r²SCAN run on monoclinic LuYVMnC3 [Cm] finished: largest local moment = 2.55 μB, volume magnetization μ0M = 0.00 T, absolute spin polarisation at the Fermi level = 0.00 %, energy of the lowest non-ferromagnetic order relative to the ferromagnetic state = -50 meV per magnetic atom
r²SCAN run on cubic TiMnFeAl [F-43m] finished: shear modulus = 68 GPa, Young's modulus = 170 GPa
a photovoltaic cell's simulation (drift-diffusion, with HSE06's gap and AMSET on r²SCAN's bands) run on Al2Te5 [C2/m] finished: optical-to-electrical conversion efficiency under 450 nm laser irradiation = 29.7 %, fill factor under 450 nm laser illumination = 83 %, zero-bias spectral responsivity (SR) at a laser wavelength of 450 nm = 363 mA/W, Voc (450 nm laser) = 0.99 V
r²SCAN run on monoclinic Mn2VO5 [C2/c] finished: total magnetic moment per atom = 0.00 μB/atom
r²SCAN run on monoclinic ThC [C2/m] finished: total magnetic moment per atom = 0.08 μB/atom
r²SCAN run on LiAgTi2N2S2 [Pmm2], (013) surface finished: E_surf = 0.83 J/m²
r²SCAN+U run on rhombohedral Mn2FeReO6 [R3] finished: bulk modulus B0 = 160 GPa
r²SCAN run on cubic FePd6Sn [Fm-3m] finished: calculated band gap = 0.00 eV